Simulation summary

| compound | symmetry | case | theory | result |
|---|---|---|---|---|
| Sn8S3Se3Te2 | Pm | -1.5% uniaxial strain along [100] | rev-vdW-DF2 | energy difference ΔE with respect to the unstrained lattice 0.479 meV per atom; tension-positive uniaxial stress -0.357 GPa |
| tetragonal PtS | - | (100) in-plane biaxial strain of -3% | DFT-PBEsol | energy difference ΔE with respect to the unstrained lattice 34.31 meV per atom; ⟨σ_∥⟩ (tension positive) -10.33 GPa |
| Si4C3Ge | Amm2, no. 38 | -1% strain applied along the [001] axis | PET-OMat-S (machine-learned potential) | energy difference ΔE with respect to the unstrained lattice 0.810 meV per atom; tension-positive uniaxial stress -2.055 GPa |
| K2CO3 | P63/mmc | +3% uniaxial strain along [0001] | SevenNet-0+D3(BJ) (machine-learned potential) | energy difference ΔE with respect to the unstrained lattice 0.822 meV per atom; tension-positive uniaxial stress 0.537 GPa |
| Mn2ZnTe3 | P-3m1, no. 164 | -1.5% [0001] uniaxial strain, lateral dimensions fixed | MACE-MPA-0 (machine-learned potential) | energy difference ΔE with respect to the unstrained lattice 1.314 meV per atom; tension-positive uniaxial stress -1.166 GPa |
| Pb3SSe2 | C2/m, no. 12 | (001) in-plane biaxial strain of +3.6% | SevenNet-0 (machine-learned potential) | energy difference ΔE with respect to the unstrained lattice 11.60 meV per atom; ⟨σ_∥⟩ (tension positive) 1.802 GPa |
| V3Hf2Ta3C8 | Pm | +3% biaxial strain in the (100) plane, other dimensions held | PET-OMAD-S (machine-learned potential) | energy difference ΔE with respect to the unstrained lattice 37.44 meV per atom; ⟨σ_∥⟩ (tension positive) 17.73 GPa |
| CuZnO2 | P-4m2, no. 115 | (001) in-plane biaxial strain of +2% | PET-OMat-S (machine-learned potential) | energy difference ΔE with respect to the unstrained lattice 1.386 meV per atom; ⟨σ_∥⟩ (tension positive) 1.091 GPa |